{"compound": "clean (111) surface of iridium", "system": "surface Ir atom (bonded to 9 Ir, and to C of the adsorbate; 0.1 Å above the adsorbate-free surface's top heavy atom) beside intact adsorbed Ru(EtCp)2, coverage 0.98 per nm²", "method": "r2SCAN on r2SCAN+rVV10 geometries", "remark": "partly dissociated, with a bond stretched by over 18%; at best metastable, as a reacted form is lower", "Bader atomic charge q(Ir) in the electronic ground state [e]": 0.07, "Bader atomic charge q(Ir) in the core-hole final state, hole charge counted [e]": -0.10}